Pt₂AuZn (R-3m, rhombohedral) was studied in r2SCAN, where its CIELAB lightness L* equals 82, its redness (a*) equals 2, its color parameter b* equals 11 and its C* (CIELAB color) equals 11.
Ba₂InN (Cmcm, orthorhombic) was studied in r²SCAN+rVV10, where its CIELAB lightness L* equals 72, its redness (a*) equals -1, its color parameter b* equals 2 and its C* (CIELAB color) equals 2.
Within r2SCAN, ScNiRuGa (F-43m, cubic) is found to have a CIELAB lightness L* of 72, a redness (a*) of 4, a color parameter b* of -2 and a C* (CIELAB color) of 4.
Within r2SCAN, Sc₂PtGa₃ (Fmmm, orthorhombic) is found to have a CIELAB lightness L* of 78, a redness (a*) of -1, a color parameter b* of 3 and a C* (CIELAB color) of 4.